Simulation summary

Calculations on HgPb$_4$S$_5$ [R$\bar{3}$m, no. 166] with HSE06 yield a computed direct band gap of 1.014 eV and a hole eff. mass (directional harmonic avg.) of 0.318 m0. In the lab, CdSiP2 (I-42d) at ambient pressure shows a smallest direct gap of 2.71 eV (300 K, reflectance spectra). Calculations on chalcopyrite cadmium silicon phosphide (under an applied pressure of 2 GPa) with HSE06 yield a computed direct band gap of 1.978 eV.